Calculations on Ag2Al2SSe3 (space group C2) with SCAN (remark: doubtful) yield a harmonic average of the effective mass of holes over crystal directions of 0.562 m0.
Calculations on Bi2CdSr2 (space group No. 36) with r²SCAN yield a harmonic average of the effective mass of holes over crystal directions of 0.706 m0.
With MGGAC, we obtain for HgCdBaCs2S4 (space group No. 8) (remark: doubtful) a harmonic average of the effective mass of holes over crystal directions of 1.703 m0.
Calculations on Ca4Sr4Si3Ge (space group No. 107) with optPBE-vdW yield a harmonic average of the effective mass of holes over crystal directions of 0.337 m0, a Voigt–Reuss–Hill shear modulus of 19.83 GPa, a Young's modulus (Voigt–Reuss–Hill average) of 49.62 GPa, a highest Gamma-point phonon wavenumber of the calculated cell of 247.9 cm^-1, a mixing enthalpy with respect to P4/nmm SrCaGe and P4/nmm SrCaSi of 0.123 meV/atom and a ν_VRH of 0.251.
Calculations on CaZnSbH (space group R-3m) with TM yield a harmonic average of the effective mass of holes over crystal directions of 0.174 m0.
With TASK, we obtain for Ag6AsPSe8 (space group No. 6) a harmonic average of the effective mass of holes over crystal directions of 1.280 m0.
With TASK, we obtain for ZrCaGe2O7 (space group No. 5) (remark: doubtful) a harmonic average of the effective mass of holes over crystal directions of 2.352 m0.
With MVS, we obtain for K2MgZrSeS3 (space group Pm) (remark: doubtful) a harmonic average of the effective mass of holes over crystal directions of 0.830 m0.
With PBEsol, we obtain for GaAl3Cu4Te8 (space group No. 5) a harmonic average of the effective mass of holes over crystal directions of 0.210 m0 and a mixing enthalpy with respect to I-42d CuGaTe2 and I-42d CuAlTe2 of 0.351 meV/atom.
Calculations on a sheet of Sn4ZrS10 (space group No. 12) (2 layers) with r2SCAN+D3(BJ) yield a harmonic average of the effective mass of holes over crystal directions of 0.408 m0.
Calculations on Cs2ThH2S4 (space group P-1) with optPBE-vdW (remark: doubtful) yield a harmonic average of the effective mass of holes over crystal directions of 1.141 m0.
With PBEsol+D3, we obtain for TlSe-type InKS2 (space group No. 140) a harmonic average of the effective mass of holes over crystal directions of 1.045 m0.
Calculations on a sheet of CdCaI4 (space group No. 12) (1 layer) with rVV10 yield a harmonic average of the effective mass of holes over crystal directions of 0.807 m0.
Calculations on ZrCs2Cl4Br2 (space group No. 12) with WC (remark: doubtful) yield a harmonic average of the effective mass of holes over crystal directions of 3.235 m0.
With OFR2, we obtain for Al3In3SeSTe4 (space group No. 8) (remark: doubtful) a harmonic average of the effective mass of holes over crystal directions of 0.728 m0.
With r²SCAN, we obtain for Ag2MgSiS4 (space group No. 121) a harmonic average of the effective mass of holes over crystal directions of 1.154 m0.
Calculations on CdHgGeTe4 (space group C2) with HSE06 yield a harmonic average of the effective mass of holes over crystal directions of 0.260 m0 and a mixing enthalpy with respect to I-42m Hg2GeTe4 and I-42m Cd2GeTe4 of 0.991 meV/atom.
With PBEsol, we obtain for MgCd3Zn2Te3Se3 (space group Cm) a harmonic average of the effective mass of holes over crystal directions of 0.228 m0 and a mixing enthalpy with respect to Cm MgCd3Zn2Se6 and Cm MgCd3Zn2Te6 of 14.07 meV/atom.
Calculations on Ga3AlBa2Se8 (space group No. 6) with AM05 yield a harmonic average of the effective mass of holes over crystal directions of 0.799 m0.
Calculations on Ga2AlSe3 (space group No. 2) with LDA yield a harmonic average of the effective mass of holes over crystal directions of 0.241 m0 and a mixing enthalpy with respect to R-3m GaSe and R-3m AlSe of -9.723 meV/atom.
Calculations on In3Ga3S2Te4 (space group Cm) with rVV10 yield a harmonic average of the effective mass of holes over crystal directions of 0.536 m0, a Voigt–Reuss–Hill shear modulus of 11.48 GPa, a Young's modulus (Voigt–Reuss–Hill average) of 29.62 GPa and a ν_VRH of 0.290.
With LDA, we obtain for zircon-type YAsO4 (space group No. 141) a harmonic average of the effective mass of holes over crystal directions of 2.617 m0.
Calculations on Ga6AsN5 (space group No. 157) with r²SCAN yield a harmonic average of the effective mass of holes over crystal directions of 0.388 m0, a Voigt–Reuss–Hill shear modulus of 92.58 GPa, a Young's modulus (Voigt–Reuss–Hill average) of 233.0 GPa, a mixing enthalpy with respect to P63mc GaN and P63mc GaAs of 156.6 meV/atom, a ν_VRH of 0.258 and a calculated Vickers hardness (empirical relation) of 13.98 GPa.
Calculations on Zn6HgMgS4Se4 (space group No. 42) with LDA yield a harmonic average of the effective mass of holes over crystal directions of 0.259 m0.
Calculations on a sheet of CaO4Cl2 (space group No. 68) (1 layer) with rVV10 (remark: doubtful) yield a harmonic average of the effective mass of holes over crystal directions of 4.271 m0.
With r²SCAN, we obtain for Bi3YC6N12 (space group No. 146) (remark: doubtful) a harmonic average of the effective mass of holes over crystal directions of 1.859 m0.
Calculations on MgKSbBr5Cl (space group No. 1) with OFR2 (remark: doubtful) yield a harmonic average of the effective mass of holes over crystal directions of 3.543 m0.
With WC, we obtain for AuGaSe2 (space group I-42m) a harmonic average of the effective mass of holes over crystal directions of 0.565 m0.
With GFN1-xTB (tight binding), we obtain for Si3GeC4 (space group No. 38) a harmonic average of the effective mass of holes over crystal directions of 1.060 m0, a Voigt–Reuss–Hill shear modulus of 104.0 GPa, a Young's modulus (Voigt–Reuss–Hill average) of 262.6 GPa, a mixing enthalpy with respect to P42/mnm SiC and P42/mnm GeC of -59.97 meV/atom, a ν_VRH of 0.262 and a calculated Vickers hardness (empirical relation) of 15.71 GPa.
Calculations on V4Bi2GaAlO16 (space group No. 1) with LAK (remark: doubtful) yield a harmonic average of the effective mass of holes over crystal directions of 1.628 m0.
Calculations on LiRbH2Br3Cl (space group No. 1) with PBEsol (remark: doubtful) yield a harmonic average of the effective mass of holes over crystal directions of 1.284 m0.
With r2SCAN+SOC, we obtain for Al2Ga3P3Sb2 (space group No. 44) a harmonic average of the effective mass of holes over crystal directions of 0.274 m0.